Formula & Symmetry & Case & Theory & Result \\
\hline
MgHgTe2 & Pmn21 & - & HSE06 & atomic volume 34.5 A^3/atom \\
LiAgC2 & P-6m2, No. 187 & -3% biaxial strain in the (0001) plane & HSE06 & lattice constant a 3.715 Å; unit cell dimension c 5.333 Å; ρ_calc 3.618 g/cm3; mean distance to the closest neighbouring atom 1.688 Å; min. Ag–1NN distance 2.049 Å; maximum first-shell Ag–neighbour separation r_max 2.049 Å \\